First-principles data

[r2SCAN+rVV10] layered hexagonal (held flat) ZnO with Co on 16.7% of the cation sites, stress-free, one quasi-random Zn40Co8O48 cell: effective coordination number of Zn = 4.5, mean Zn bond length = 2.025 Å, effective coordination number of Co = 4.5, mean Co bond length = 2.028 Å, effective coordination number of O = 4.5, mean O bond length = 2.025 Å
[rev-vdW-DF2] NH2NH adsorbed on Mo(110) precovered with 2.3 (EtCp) per nm², 1.75 nm² cell (remark: this method missed its lab check on clean surfaces): formation energy referenced to gas-phase NH3 and H2 = 0.34 eV
[r²SCAN] cubic Sc2O3, Gd substituting for Sc, 24d Wyckoff site with 6 oxygen neighbors, average site–O distance 2.12 Å (remark: this charge state isn't settled): Bader charge on Gd for defect charge state q = +2 = 2.14 e
[r²SCAN] monoclinic HfO2, Al-Al pair (Al_Hf–Al_Hf), total spin moment of 0 μB in the 0 charge state and 1 μB in the -1 charge state, with a metastable structure in the -1 charge state (remark: one charge is never the lowest (negative U); from an extrapolated curve; such barriers missed their lab check, and real ones can be far lower): classical electron capture barrier at charge 0 from the configuration coordinate diagram = 0.03 eV, Eb (Marcus), electron capture, q = 0 = 0.01 eV
[r²SCAN] gallium zinc oxide (amorphous, 2 Ga per 1 Zn), Ga atom (bonded to 4 O; 2.51 Å from the defect) at interstitial H (charge +1; as a hydroxyl; nearest metals Ga at 2.5 Å, Zn at 2.6 Å, Ga at 3.2 Å, Zn at 3.3 Å and Ga at 3.3 Å) (remark: such values missed their lab check; a learned potential made the glass; includes a lasting rearrangement of the glass): gallium-71 quadrupolar coupling C_Q = -13.7 MHz, quadrupolar asymmetry parameter ηQ = 0.61
[r2SCAN+rVV10] (1-102) surface of α-Al2O3 with 0.8 HF per nm² adsorbed on the clean surface, 1.22 nm² supercell: Ev of the slab's upper half relative to E_vac = -6.78 eV, conduction band minimum of the slab's upper half relative to vacuum = -1.88 eV
[rev-vdW-DF2] dissociation Rh(CH2CHCH2)(CO)2* → Rh(CH2CHCH2)(CO)* + CO* on the Si-terminated RhSi(011) surface (MnP structure, axis setting b < a < c) precovered with 12.6 Si atoms per nm², supercell area of 1.58 nm² (remark: the barrier may be too high, as the path starts above the reactants' lowest state; the search may have missed a lower arrangement of the layer): Rh–O distance in the transition state, breaking bond = 2.54 Å, ν‡ (magnitude of the imaginary frequency, fixed slab) = 123 1/cm, total net Bader charge of the adsorbed species in the TS geometry = -2.10 e, ZPVE correction to the forward barrier height = -0.03 eV
[r2SCAN-D4//ωB97X-D3(BJ)] gas-phase dissociative electron attachment e⁻ + In(NH2)(NHtBu)2 → In(NH2)(NHtBu) + NHtBu⁻ (remark: not checked against measurements): thermochemical threshold at 0 K = 1.86 eV